r2SCAN+rVV10 run on SrIn₂Se₂S₂ (No. 66), at 300 K finished: cubic anharmonic force as a percentage of the harmonic force at classical thermal displacements = 19, four-phonon scattering as a percentage of all scattering of heat-carrying phonons = 9, off-diagonal contribution to lattice thermal conductivity in percent = 5
r2SCAN+rVV10 run on ordered SnTe₀.₂₅S₀.₇₅ (No. 6), at 300 K finished: cubic anharmonic force as a percentage of the harmonic force at classical thermal displacements = 22, four-phonon scattering as a percentage of all scattering of heat-carrying phonons = 14, off-diagonal contribution to lattice thermal conductivity in percent = 9
r2SCAN+U run on ZnMnSnO₄ (No. 91), at 600 K finished: cubic anharmonic force as a percentage of the harmonic force at classical thermal displacements = 23, four-phonon scattering as a percentage of all scattering of heat-carrying phonons = 12, off-diagonal contribution to lattice thermal conductivity in percent = 20
r²SCAN run on K₂Sm₂IrO₇ (No. 167), at 300 K finished: cubic anharmonic force as a percentage of the harmonic force at classical thermal displacements = 16, four-phonon scattering as a percentage of all scattering of heat-carrying phonons = 9, off-diagonal contribution to lattice thermal conductivity in percent = 10
r2SCAN+U run on double perovskite Ca₂CrTaO₆, at 600 K finished: cubic anharmonic force as a percentage of the harmonic force at classical thermal displacements = 20, four-phonon scattering as a percentage of all scattering of heat-carrying phonons = 11, off-diagonal contribution to lattice thermal conductivity in percent = 20
r²SCAN run on Ca₂Mg₂As₂O (No. 139), at 600 K finished: cubic anharmonic force as a percentage of the harmonic force at classical thermal displacements = 21, four-phonon scattering as a percentage of all scattering of heat-carrying phonons = 16, off-diagonal contribution to lattice thermal conductivity in percent = 9
r2SCAN+rVV10 run on BaAsS₃ (No. 14), at 300 K finished: cubic anharmonic force as a percentage of the harmonic force at classical thermal displacements = 18, four-phonon scattering as a percentage of all scattering of heat-carrying phonons = 9, off-diagonal contribution to lattice thermal conductivity in percent = 9
r²SCAN run on AgCu₂PS₄ (No. 121), at 300 K finished: cubic anharmonic force as a percentage of the harmonic force at classical thermal displacements = 22, four-phonon scattering as a percentage of all scattering of heat-carrying phonons = 26, off-diagonal contribution to lattice thermal conductivity in percent = 15
r²SCAN run on Au₃ScO₆ (No. 2), at 300 K finished: cubic anharmonic force as a percentage of the harmonic force at classical thermal displacements = 14, four-phonon scattering as a percentage of all scattering of heat-carrying phonons = 12, off-diagonal contribution to lattice thermal conductivity in percent = 2
r²SCAN run on wurtzite aluminum nitride (No. 186), at 300 K finished: cubic anharmonic force as a percentage of the harmonic force at classical thermal displacements = 13, four-phonon scattering as a percentage of all scattering of heat-carrying phonons = 2, off-diagonal contribution to lattice thermal conductivity in percent = 0.00
r2SCAN+rVV10 run on KSmTe₂ (No. 166), at 300 K finished: cubic anharmonic force as a percentage of the harmonic force at classical thermal displacements = 23, four-phonon scattering as a percentage of all scattering of heat-carrying phonons = 12, off-diagonal contribution to lattice thermal conductivity in percent = 3
r²SCAN run on MgBeS₂ (No. 122), at 300 K finished: cubic anharmonic force as a percentage of the harmonic force at classical thermal displacements = 18, four-phonon scattering as a percentage of all scattering of heat-carrying phonons = 5, off-diagonal contribution to lattice thermal conductivity in percent = 1